DFT results

1. zinc-blende SiGe: PBE theoretical E$_g$ 0.62 eV [experiment: Si0.5Ge0.5 (alloy, amorphous): optical gap 1.45 eV (film, hydrogenated a-Si,Ge:H, about 50 at.% Ge, glow discharge, Tauc plot)]
2. InGa$_2$Se$_3$ [Cm], nanosheet, 2 layers: r2SCAN+D3(BJ) mean nearest-neighbor separation 2.499 Å, out-of-plane distance between the outermost atoms 13.40 Å, average interlayer distance d 8.237 Å
3. sillimanite (Al$_2$SiO$_5$): r2SCAN (remark: doubtful: it includes the strain energy of another functional's geometry) formation energy -3.25 eV per atom [experiment: formation enthalpy -2586.4 kJ/mol, or -3.3507 eV/atom (sillimanite, 298 K)]
4. TiSn$_2$S$_6$ [C2/m]: LDA (remark: doubtful: it includes the strain energy of another functional's geometry) formation energy -0.76 eV per atom
5. HfSnS$_2$Se$_2$ [P3m1], Ga on the Sn site, 1 in 4: LDA (remark: doubtful: the moment doesn't fit the electron count, so bands are partly filled on this k-mesh) theoretical widest gap in the density of states around E$_F$ 0.305 eV, theoretical energy gap between occupied and unoccupied states 0.000 eV
6. SbGaSe2Te [R3m], sheet, 1 layer: MACE-MPA-0 (machine-learned potential) (remark: doubtful: it includes the strain energy of another functional's geometry) formation energy -0.28 eV per atom
7. TiV$_2$MoO$_{10}$ [P4], N on the O site (next to 1 Ti), 1 in 20: PBE a-axis lattice constant 6.726 Å, lattice parameter c 4.255 Å, mean dopant–nearest-neighbour distance 1.811 Å, atomic volume change ΔΩ/Ω$_0$ -1.287 %
8. Ge$_2$N$_2$O(0 1 0) surface [Cmc2$_1$], 5.8 Å film: HSE06@PBE theoretical direct band gap 2.715 eV
9. Bi$_2$InSbTe$_6$ [Cm], nanosheet, 1 layer: PBE+D3(BJ) theoretical direct band gap 0.922 eV
10. InGa3P3Sb [P1]: r2SCAN harmonic mean of the directional hole effective masses 0.163 mₑ
11. Bi$_3$SbSe$_2$Te$_4$ [Cm], nanosheet, 2 layers: SevenNet-0+D3(BJ) (machine-learned potential) energy of cleavage 0.47 J m-2
12. ZrSnSe$_3$S, nanosheet: LDA electronic density of states near the Fermi level (within about 0.4 eV) 0.187 states/eV per atom, E$_{mix}$ (reference: ZrSnSe$_4$ and ZrSnS$_4$ sheets of the same type) 3.122 meV/atom